Computed values

| formula | symmetry | case | theory | remark | result |
|---|---|---|---|---|---|
| Au$_3$Zn | Cmmm, orthorhombic | same cell size and shape as Au$_3$Ag | r2SCAN+D3(BJ)-ATM+SOC | doubtful | Fermi-surface average of v$_F$ 10.48 10⁵ m/s |
| LuLaO$_2$ | R-3m, rhombohedral | - | r2SCAN | doubtful | Fermi-surface average of v$_F$ 4.704 10⁵ m/s |
| Sc$_2$AgGa | P4/mmm, tetragonal | - | HSE06 | doubtful | Fermi-surface average of v$_F$ 4.558 10⁵ m/s |
| kotulskite (PdTe) | P63/mmc | -0.75% uniaxial strain along [0001] | LDA | doubtful | Fermi-surface average of v$_F$ 5.760 10⁵ m/s |
| PdAuSn | I4mm, tetragonal | - | HSE06 | doubtful | Fermi-surface average of v$_F$ 10.40 10⁵ m/s |
| RhPt$_2$Zn | Cmmm, orthorhombic | under biaxial strain of -4.5% in the (001) plane | r2SCAN | - | Fermi-surface average of v$_F$ 4.826 10⁵ m/s; strain energy per atom 74.18 meV per atom; direction-averaged in-plane stress σ$_{ip}$ (positive for tension) -16.62 GPa |
| CuSnSb$_2$ | Cmmm, orthorhombic | - | mBEEF | doubtful | Fermi-surface average of v$_F$ 9.361 10⁵ m/s |
| AgAu | P4/nmm, tetragonal | - | PBEsol | doubtful | Fermi-surface average of v$_F$ 11.69 10⁵ m/s |
| YGaGe2 | P4/mmm | - | HSE06 | doubtful | Fermi-surface average of v$_F$ 7.861 10⁵ m/s |
| Ag$_2$In | Immm, orthorhombic | - | PBEsol+D3(BJ) | doubtful | Fermi-surface average of v$_F$ 11.95 10⁵ m/s |
| In3Ge | I4/mmm | on the lattice of In3Sn | r2SCAN | - | Fermi-surface average of v$_F$ 10.49 10⁵ m/s; direction-averaged Drude plasma frequency 8.865 eV; ħω_p,ab 8.533 eV; c-axis Drude plasma frequency 9.494 eV; ρ × λ (directional average) 8.006 10⁻¹⁶ Ω m²; in-plane ρλ product 8.390 10⁻¹⁶ Ω m² |
| Mg$_2$LiNi | P4/mmm, tetragonal | same cell size and shape as Mg$_2$PdNi | WC | doubtful | Fermi-surface average of v$_F$ 6.196 10⁵ m/s |